CoAsS (Pmn2₁), (010)-oriented surface, 9.1 Å thick film
functional: HSE06
DOS near EF (about ±0.2 eV): 0.168 states/eV per atom

Sr₆Pt₂Pd (P3̄1m), (112̄0)-oriented surface, 11.0 Å thick film
functional: LDA
DOS near EF (about ±0.2 eV): 0.552 states/eV per atom